Q: What does optB88-vdW on rev-vdW-DF2 geometries give for an ordered monolayer of the amine C4H11N (R-NH2 → RNH2*, R = butyl) on bare Cu(111) surface (grafting density 4.55 molecules/nm², 1 per simulation cell) (remark: not checked against measurements; noisy by about 0.05 eV)?
A: The work function of the uncoated surface is 5.10 eV.